Crystal & Symmetry & System & Method & Remark & Isotropic ¹⁴N hyperfine coupling a [MHz] & Axial ¹⁴N hyperfine coupling b (A∥ = a + 2b) [MHz] \\
\hline
beta-Si3N4 & P63/m & P on Si's site next to a vacancy of N, charge +1, spin 1/2, on the N site with 3 Si at a mean 1.74 Å, about C1 symmetry, nucleus: N with 1 P at 1.68 Å and 2 Si at 1.75 to 1.77 Å, 1.68 Å from the atom with the most spin & r2SCAN on HSE06 geometries & this charge is never the stable one; in a test radical the isotropic part was over 25% off the all-electron value & 17.3 & 2.42 \\